First-principles data

orthorhombic B2AlAs3 in Imm2, #44 was studied in r2SCAN, where its electron band mass equals 0.35 m_0.
PtNiGe2 in P21/m (+0.75% biaxial strain in the (001) plane) was studied in PBEsol, where its DOS near EF (about ±0.2 eV) equals 0.341 states/eV per atom, its strain energy Es equals 1.015 meV atom⁻¹ and its mean in-plane normal stress in the tension-positive convention equals 1.697 GPa.